First-principles data

With r²SCAN, we obtain for Mo [Im-3m] (under a constant hydrostatic tension of 2 GPa, in tension along [100], other stresses relaxed, stress and strain counted from the hydrostatic state) a distance between the Mo-Mo neighbours that the load stretches most (at 0% tensile strain) of 3.159 Å, a distance between the Mo-Mo neighbours that the load stretches most (at 1% tensile strain) of 3.191 Å, a distance between the Mo-Mo neighbours that the load stretches most (at 2.5% tensile strain) of 3.238 Å, a distance between the Mo-Mo neighbours that the load stretches most (at 5% tensile strain) of 3.317 Å, a distance between the Mo-Mo neighbours that the load stretches most (at 7.5% tensile strain) of 3.396 Å and a distance between the Mo-Mo neighbours that the load stretches most (at 10% tensile strain) of 3.475 Å.
Calculations on an isolated 1.83 nm thick (100) slab of ZrN [Fm-3m] (thickness 8 ML, temperature 300 K, current direction [011]) with RPBE on rescaled r²SCAN geometries (remark: not checked against measurements) yield a ballistic conductance per width of 23.8 G₀/nm, a ballistic conductance per cross-sectional area of 1.00 ×10¹⁵ S/m², a ratio to the bulk's ballistic conductance per area of 0.899 and a ratio to the bulk's conductivity (at the same constant relaxation time) of 0.827.
With r²SCAN+rVV10, we obtain for the reaction MoOCl4 → MoOCl3* + Cl* at a full inhibitor layer of bis(dimethylamino)dimethylsilane (bound by SiMe2(NMe2)2 → SiC4H12N* + C2H6N*; 1.1 per nm²) on TiN(100) (clean surface) (1.78 nm² periodic slab model) a Bader charge of the reacting Ti atom at the transition state of 1.78 e, a Bader charge of the reacting Mo atom at the transition state of 1.44 e and a Bader charge of the reacting Cl atom at the transition state of -0.70 e.
Calculations on the reaction N2H4 → NH2* + NH2* (dissociative adsorption) on bare Rh(111) (0.99 nm² cell) with transition-state theory on RPBE//r²SCAN+rVV10 (remark: r2SCAN+rVV10 missed its lab check on barriers; its electronic state is in doubt; r2SCAN+rVV10's magnetism here may be an artefact) yield a log10 of the rate constant of crossing the barrier in s⁻¹ (from the adsorbed state, 100 °C) of 9.7, a log10 of the rate constant of crossing the barrier in s⁻¹ (from the adsorbed state, 200 °C) of 10.4, a log10 of the rate constant of crossing the barrier in s⁻¹ (from the adsorbed state, 300 °C) of 10.8 and a log10 of the rate constant of crossing the barrier in s⁻¹ (from the adsorbed state, 400 °C) of 11.2.
With RPBE//rev-vdW-DF2, we obtain for the reaction Ni(CH3CH(CH3)NC(CH3)NC(CH3)CH3)* → Ni* + CH3CH(CH3)NC(CH3)NC(CH3)CH3* on Ni-terminated δ-Ni2Si(100) (axes b < a < c) (remark: this method puts whole depositions too far uphill) a reaction energy (each species adsorbed separately) of 0.13 eV.
Calculations on the reaction CH2CH* → C2H2* + H* on Ir(211) with optB88-vdW//rev-vdW-DF2 (remark: the same calculation in rev-vdW-DF2 missed its lab check) yield an activation barrier from the adsorbed reactant of 0.73 eV.
With r²SCAN on HSE06 geometries, we obtain for an O–C defect pair (O_{i}–C_{Al}) in alpha-Al2O3 [R-3c] (charge +2, spin 1/2, about C1 symmetry, nucleus: Al with 6 O at 1.79 to 2.10 Å, 1.93 Å from the atom with the most spin) a quadrupole coupling eQVzz/h of ²⁷Al of 2.92 MHz and a net spin on the atom (in its Voronoi cell) of -0.006 electrons.
With r²SCAN+rVV10, we obtain for MoCl5 adsorbed on TiC(100) (clean surface) (1.21 nm² periodic slab model) a change in the cell's dipole moment on adsorption (positive if its positive end points outward) of -0.99 e Å, a change in work function on adsorption of 1.52 eV, a zero-point correction to the adsorption energy of 0.04 eV and a harmonic entropy of adsorption (250 °C, 1 bar) of -220 J/(mol K).
With r²SCAN, we obtain for one B atom captured by the Al monovacancy in AlTi2C [P63/mmc] (B coordination: 4 Al + 4 Ti) (remark: rough, from a coarse k-mesh) a relaxation volume of -8.4 Å³.
With rev-vdW-DF2, we obtain for solid Pt(C10H5F7NO)2 (C10H5F7NO has SMILES [O-]C(=Cc1ccccn1)C(F)(F)C(F)(F)C(F)(F)F) (hypothetical molecular crystal isostructural with its palladium counterpart, space group P21/c, 2 formula units per primitive cell) (remark: this method missed its lab check on differences between like compounds; this functional's sublimation energies depend on the pseudopotentials) a static sublimation energy (no vibrations) of 163.2 kJ/mol, a sublimation enthalpy at 298 K (estimated as the static energy minus 2RT) of 158.3 kJ/mol, an energy to separate the crystal into unrelaxed molecules of 174.9 kJ/mol and an energy change of a free molecule on relaxing from its shape in the crystal of -11.7 kJ/mol.
With HSE, we obtain for C_i near the SiO2/4H-SiC interface, polar (0001) and (000-1) faces (1.0 Å into the amorphous SiO2 from interface 1, the Si face, (0001), of 4H-SiC against SiO2, bonded to 1 H + 1 O + 1 Si at charge +2, bonded to 1 O + 3 Si at charge -2) (remark: one site in one model; the defect moves or rebonds away from this site; this method missed its lab check; includes rebonding) a mass-weighted displacement ΔQ between the charge states (+2/0) of 7.4 amu^½ Å.
With r²SCAN+rVV10, we obtain for a Si DB backed by three Si atoms near the Si(001)/Al2O3 interface (0.9 Å into the Si from interface 1, the upper (001) face of Si against Al2O3, total charge 0, reaction: Si-H + HF → Si-F + H2) (remark: one path at one site in one model; the bonds that change differ from those named; not checked against measurements) an energy of the initial state relative to the neutral passivated site alone and HF in the gas of -0.51 eV, an energy of the transition state relative to the neutral passivated site alone and HF in the gas of 1.28 eV, an energy of the final state relative to the neutral passivated site alone and HF in the gas of -0.54 eV and a reaction energy from separated reactants to separated products of -0.97 eV.
With transition-state theory on optB88-vdW//r²SCAN+rVV10, we obtain for the reaction Ru(tmm)(CO)2* + H2 → Ru(tmm)(CO)(H2)* + CO on amorphous Si3N4 with 4.3 NH2 and 4.3 NH per nm², carrying the product of Ru(tmm)(CO)3 → Ru(tmm)(CO)2* + CO (lateral cell area 1.16 nm², under 10 Pa of gas) (remark: not checked against measurements; a lower path may exist; its edge-sharing tetrahedra may be unusually reactive; one patch of a glass that a learned potential made; the slab has a lower form; with estimated vibrations) a log10 of the rate constant of the reaction from the adsorbed state in s⁻¹ (250 °C) of -5.7.
Calculations on the gas-phase dissociation NiCl2(SMe2) → NiCl(SMe2) + Cl with PBE0-D3(BJ)//ωB97X-D3(BJ) (remark: not checked against measurements) yield a bond dissociation energy at 0 K of 3.25 eV.
Calculations on Br–H bond cleavage in adsorbed HBr, leaving Br* and H*, on NbSi2(10-12) with Si termination with optB88-vdW//rev-vdW-DF2 (remark: the same calculation in rev-vdW-DF2 missed its lab check; the saddle is mainly another motion than the bond's breaking) yield an activation barrier from the adsorbed reactant of 0.11 eV and an energy of the transition state relative to the gas-phase reactant of -0.18 eV.
With ωB97M-V without VV10//ωB97X-D3(BJ), we obtain for gaseous Co(iPr-amd) (name: (N,N'-diisopropylacetamidinato)cobalt) a dipole moment of 0.31 D.
Calculations on *CHNH2 → *CNH2 + *H on TaSi2(10-12) (Si-terminated) with optB88-vdW//rev-vdW-DF2 (remark: not checked against measurements; the surface itself rearranges) yield a reaction energy (each species adsorbed separately) of 0.03 eV.
With RPBE on r²SCAN geometries, we obtain for Sc substituting for Hf at the I2 intrinsic stacking fault on (0001) in Hf [P63/mmc] (remark: not checked against measurements) a segregation energy (on the site nearest the fault plane, negative if bound) of 0.102 eV and a segregation energy (on the lowest site near the fault, negative if bound) of 0.033 eV.
With r²SCAN+rVV10, we obtain for a short-circuited TiN(111)/AlN(0001)/TiN(111) capacitor with a wurtzite film and Ti-terminated electrodes (t_FE = 16 cation layers, B1-TiN strained to the FE lattice, abrupt monodomain model, layer 1 at the interface P points away from) (remark: not checked against measurements) a density of states at the Fermi level in cation plane 13 of 2.5e-05 per eV per cation, a density of states at the Fermi level in cation plane 14 of 0.00015 per eV per cation, a density of states at the Fermi level in cation plane 15 of 0.0014 per eV per cation and a density of states at the Fermi level in cation plane 16 of 0.0037 per eV per cation.
Calculations on an isolated pair of neutral I and Ta atoms (lowest electronic state found, spin-unrestricted) with scalar-relativistic ωB97M-V (remark: unlike r2SCAN's) yield a net number of unpaired spins (0.45 Å apart) of 2, a net number of unpaired spins (1.5 Å apart) of 2, a net number of unpaired spins (1.6 Å apart) of 2, a net number of unpaired spins (1.8 Å apart) of 2, a net number of unpaired spins (2 Å apart) of 2 and a net number of unpaired spins (2.2 Å apart) of 2.
With PBE0-D3(BJ)/SMD//B3LYP-D4, we obtain for the aqueous-phase attack of the OH⁻ ion that cleaves the Si–N bond of Si(OH)3-NHSiH3 (a cluster representing silicon nitride) (extra explicit waters: 3, etchant: 1 M, mechanism: associative) (remark: this method missed its lab check) a Gibbs energy of the product complex relative to the separated reactants (25 °C) of -37.0 kJ/mol.
Calculations on the reaction CH2CHC* → CHCHC* + H* on Si-terminated ZrSi2(021) (axes c < a < b) with optB88-vdW//rev-vdW-DF2 (remark: the same calculation in rev-vdW-DF2 missed its lab check) yield an activation barrier from the adsorbed reactant of 1.01 eV.
Calculations on an O vacancy in amorphous In-Ga-Zn oxide (In:Ga:Zn = 1:1:2) (162-atom sample no. 3, Fermi level at the conduction band minimum, against ½O2) with r²SCAN (remark: a learned potential made the glass; not checked against measurements) yield a formation energy at the most stable site (charge +2) of 1.87 eV and a formation energy at the most stable site (charge 0) of 2.61 eV.
Calculations on the gas-phase dissociation SiH2(OMe)2⁺ → SiH(OMe)2⁺ + H with ωB97M-V//ωB97X-D3(BJ) (remark: not checked against measurements) yield a dissociation energy at 0 K of 0.39 eV.
With r²SCAN with HSE06 band edges + a polaron self-interaction correction, we obtain for Na on the Zr site (Na_{Zr}) in ordered Hf0.5Zr0.5O2 [Cmmm] (remark: a charge may not be stable) a zero phonon line (electron capture at charge -2) of 4.25 eV, a relaxation energy (electron capture at charge -2) of 1.40 eV, a mean phonon energy (electron capture at charge -2) of 51 meV, a lower bound on the Huang Rhys factor (electron capture at charge -2) of 27.4, a classical barrier to nonradiative capture (electron capture at charge -2) of 1.46 eV and an emission width at 300 K (electron capture at charge -2) of 0.72 eV.
Calculations on an In vacancy defect (Vac_{In}) in CuAu-I ordered In0.5Ga0.5As [P-4m2] (chemically ordered alloy, most stable configuration at every charge state) with HSE (remark: it may have changed its form; not checked against measurements) yield a change in formation energy at +2% biaxial strain in the (001) plane (charge -2, Fermi level at the valence band top) of 300 meV.
With HSE, we obtain for vacant O site near the boundary between non-crystalline Al2O3 and non-crystalline In3GaZn2O8 (2.8 Å from interface 2 in a-In3GaZn2O8, coordinated by 1 Ga, 1 In and 1 Zn, E_F at the a-In3GaZn2O8 VBM, chemical potential referenced to O2 molecules) (remark: one site in one model; not converged with the cell's size; not checked against measurements) a formation energy (charge +1) of 1.15 eV.
With HSE06 on r²SCAN geometries, we obtain for an O atom (bonded to 2 In, 1 Ga and 1 Zn; 3.21 Å from the defect) at an O vacancy holding two H (charge +2; as one H on metal and a hydroxyl; the missing O was bonded to 1 In and 2 Ga; nearest metals Ga at 2.0 Å, In at 2.0 Å, Ga at 2.5 Å, Zn at 3.5 Å and Ga at 3.5 Å) in amorphous In-Ga-Zn-O (In:Ga:Zn = 2:3:1) (remark: such values missed their lab check; a learned potential made the glass) a quadrupole coupling C_Q of ¹⁷O of -3.00 MHz.
With HSE06 on r²SCAN geometries, we obtain for an O atom (bonded to 4 In; 3.98 Å from the defect) at interstitial H (charge +1; as a hydroxyl; nearest metals Zn at 2.3 Å, Zn at 2.5 Å, In at 2.6 Å, Zn at 2.9 Å and In at 2.9 Å) in amorphous In-Zn oxide (In:Zn = 1:1) (remark: such values missed their lab check; a learned potential made the glass; the sign means little, as η is near 1) a quadrupole coupling C_Q of ¹⁷O of -2.66 MHz.
Calculations on the initial uptake of MoCl5 after the inhibitor acetic acid (100 Pa; a layer with a one-molecule gap in each cell wherever it stays) on Cu2O(100) with 5.6 bridging OH per nm² (a model of copper's native oxide) versus amorphous SiO2 with 4.1 OH per nm² (precursor at 10 Pa) with transition-state theory on r²SCAN+rVV10 (no better than guessing on published processes) (remark: this method missed its lab check on sticking probabilities; first steps on ideal surfaces, not a film's selectivity; one patch of a glass that a learned potential made; the slab has a lower form; this approach missed its lab check on selectivity; uptake on oxidised Cu may be too high) yield a log10 of the uptake rate on oxidised Cu over that on SiO2 (250 °C) of 6.4.
With r²SCAN molecular dynamics, we obtain for one impact of a neutral 35 eV Ar atom on Cl-terminated Si(100)-(2×1) (one Cl per dimer atom) (incident along the normal, on a line that passes 1.91 Å from Si 1.2 Å below the top and 0.14 Å from Si 2.5 Å below the top, slab at 0 K, depths below the host's highest atom, negative above it) (remark: one trajectory, not a mean) a kinetic energy of the slab (at 1 fs) of 0.00 eV, a kinetic energy of the slab (at 6 fs) of 0.00 eV, a kinetic energy of the slab (at 11 fs) of 0.00 eV, a kinetic energy of the slab (at 16.1 fs) of 0.02 eV, a kinetic energy of the slab (at 21.2 fs) of 0.08 eV and a kinetic energy of the slab (at 26.3 fs) of 0.19 eV.
With RPBE on r²SCAN+rVV10 geometries, we obtain for lone Zr adatom on a suspended 1H-MoS2 sheet, one layer thick, with a 21.8° tilt boundary of pentagons and heptagons with S-S bonds (remark: the same calculation in r2SCAN+rVV10 missed its lab check) a binding energy (at its deepest site, against the free atom, positive if bound) of 6.98 eV, an energy relative to the free atom (at the transition state for passing through) of -5.52 eV, an energy relative to an adatom on the pristine sheet (at its deepest site) of -4.45 eV and an energy relative to an adatom on the pristine sheet (at the transition state for passing through) of -2.99 eV.